{"compound": "amorphous In-Ga-O with In:Ga = 3:1", "system": "O atom (of a hydroxyl; neighbours In at 2.18 Å (which has 6 O), In at 2.23 Å (6 O), In at 2.30 Å (5 O); H at 0.994 Å; 0.99 Å from the defect) at interstitial H (charge -1; as a hydroxyl; nearest metals In at 2.7 Å, In at 2.7 Å, In at 2.7 Å, In at 2.8 Å and In at 2.9 Å)", "method": "DFT-r2SCAN", "remark": "such values missed their lab check; a learned potential made the glass; it may ionize in a larger cell; metals trap two of the electrons, and in HSE06 such forms are almost never as stable as charge +1", "¹⁷O quadrupolar coupling constant C_Q [MHz]": -4.13, "electric-field-gradient (EFG) asymmetry η": 0.36}
{"compound": "low-density a-InGaZnO4 model with ρ = 4.75 g·cm⁻³", "system": "O atom (bonded to 1 In and 3 Zn at 1.95 to 2.06 Å), melt-quench model no. 3, without defects", "method": "LAK on r²SCAN geometries", "remark": "such values missed their lab check; a learned potential made the glass", "¹⁷O quadrupolar coupling constant C_Q [MHz]": -2.33}
{"compound": "amorphous In-Zn-O with In:Zn = 1:1", "system": "O atom (bonded to 2 In and 3 Zn; 3.11 Å from the defect) at interstitial H (charge -1; as H on metal; nearest metals Zn at 1.6 Å, Zn at 1.8 Å, In at 2.6 Å, In at 2.8 Å and Zn at 3.2 Å)", "method": "DFT-r2SCAN", "remark": "such values missed their lab check; a learned potential made the glass; usually not the lowest form at this charge; includes a lasting rearrangement of the glass", "¹⁷O quadrupolar coupling constant C_Q [MHz]": 1.60, "electric-field-gradient (EFG) asymmetry η": 0.73}
{"compound": "a-InGaZnO (In:Ga:Zn = 1:3:6)", "system": "O atom (bonded to 4 Zn; 3.17 Å from the defect) at an O vacancy holding one H (charge +1; as H on metal; the missing O was bonded to 1 In, 1 Ga and 2 Zn; nearest metals Ga at 1.9 Å, Zn at 2.0 Å, Zn at 2.4 Å, In at 2.8 Å and Zn at 3.6 Å)", "method": "HSE06 on r²SCAN geometries", "remark": "such values missed their lab check; a learned potential made the glass", "¹⁷O quadrupolar coupling constant C_Q [MHz]": 1.54}
{"compound": "a-InGaZnO (In:Ga:Zn = 3:1:2)", "system": "O atom (bonded to 3 In and 1 Ga at 2.16 to 2.24 Å), melt-quench model no. 4, without defects", "method": "r²SCAN with semicore states", "remark": "such values missed their lab check; a learned potential made the glass", "¹⁷O quadrupolar coupling constant C_Q [MHz]": 3.95}
{"compound": "amorphous In-Ga-Zn oxide (In:Ga:Zn = 2:2:1)", "system": "O atom (bonded to 1 In and 2 Ga at 1.85 to 2.15 Å), defect-free, quenched sample 1", "method": "r²SCAN with semicore states", "remark": "such values missed their lab check; a learned potential made the glass", "¹⁷O quadrupolar coupling constant C_Q [MHz]": 4.34}
{"compound": "a-InGaZnO (In:Ga:Zn = 5:1:6)", "system": "O atom (bonded to 1 In and 3 Zn; 3.04 Å from the defect) at an O vacancy (charge +2; the missing O was bonded to 2 In and 2 Zn; nearest metals Zn at 2.0 Å, Zn at 2.4 Å, In at 2.4 Å, In at 2.7 Å and Zn at 3.0 Å)", "method": "LAK on r²SCAN geometries", "remark": "such values missed their lab check; a learned potential made the glass", "¹⁷O quadrupolar coupling constant C_Q [MHz]": -2.12}
{"compound": "amorphous Ga-Zn-O with Ga:Zn = 5:1", "system": "O atom (bonded to 4 Ga; to 3 Ga without the defect; 3.72 Å from the defect) at an O vacancy (charge 0; the missing O was bonded to 3 Ga; nearest metals Ga at 1.5 Å, Ga at 1.6 Å, Ga at 2.2 Å, Ga at 3.4 Å and Ga at 3.7 Å)", "method": "HSE06 on r²SCAN geometries", "remark": "such values missed their lab check; a learned potential made the glass", "¹⁷O quadrupolar coupling constant C_Q [MHz]": 3.22}
{"compound": "amorphous In-Ga-O with In:Ga = 2:1", "system": "O atom (bonded to 1 In and 2 Ga at 1.83 to 2.13 Å), melt-quench model no. 1, without defects", "method": "r²SCAN with semicore states", "remark": "such values missed their lab check; a learned potential made the glass", "¹⁷O quadrupolar coupling constant C_Q [MHz]": 5.82}
{"compound": "amorphous Ga-Zn oxide (Ga:Zn = 1:2)", "system": "O atom (bonded to 2 Ga and 1 Zn at 1.85 to 2.05 Å), defect-free, quenched sample 2", "method": "LAK on r²SCAN geometries", "remark": "such values missed their lab check; a learned potential made the glass", "¹⁷O quadrupolar coupling constant C_Q [MHz]": 5.18}
{"compound": "amorphous In-Ga-Zn oxide (In:Ga:Zn = 1:3:2)", "system": "O atom (bonded to 1 Ga and 3 Zn; 3.20 Å from the defect) at an O vacancy (charge 0; the missing O was bonded to 1 In, 1 Ga and 2 Zn; nearest metals Ga at 1.5 Å, Zn at 1.5 Å, Zn at 2.3 Å, In at 2.7 Å and Ga at 3.4 Å)", "method": "LAK on r²SCAN geometries", "remark": "such values missed their lab check; a learned potential made the glass", "¹⁷O quadrupolar coupling constant C_Q [MHz]": 2.52}
{"compound": "a-InGaZnO (In:Ga:Zn = 1:1:2)", "system": "O atom (bonded to 2 In and 1 Ga; 2.79 Å from the defect) at interstitial H (charge -1; as H on metal; nearest metals Ga at 1.6 Å, Ga at 2.4 Å, In at 2.4 Å, Zn at 2.5 Å and Zn at 3.2 Å)", "method": "DFT-r2SCAN", "remark": "such values missed their lab check; a learned potential made the glass; usually not the lowest form at this charge", "¹⁷O quadrupolar coupling constant C_Q [MHz]": 5.16, "electric-field-gradient (EFG) asymmetry η": 0.84}